{"formula": "the gas-phase dissociation AlCl(OtBu) → Al(OtBu) + Cl", "xc": "B2GP-PLYP-D3(BJ)//ωB97X-D3(BJ)", "remark": "not checked against measurements", "0 K bond dissociation energy [eV]": 2.99}
{"formula": "gas-phase dissociation AlMe3(SMe2) → AlMe3 + Me2S", "xc": "B2GP-PLYP-D3(BJ)//ωB97X-D3(BJ)", "remark": "not checked against measurements", "0 K bond dissociation energy [eV]": 0.75}
{"formula": "SiFClI + H channel of gas-phase SiHFClI dissociation", "xc": "ωB97M-V//ωB97X-D3(BJ)", "remark": "not checked against measurements", "0 K bond dissociation energy [eV]": 3.88}
{"formula": "the gas-phase dissociation ZrCl3 → ZrCl2 + Cl", "xc": "CCSD(T)//ωB97X-D3(BJ)", "remark": "not checked against measurements", "0 K bond dissociation energy [eV]": 5.28}